First-principles data

rhombohedral InGa2BAs4 in No. 160 by AM05 -> near-Fermi-level density of states (DOS, window half-width ≈ 0.2 eV) 0.033 states/eV per atom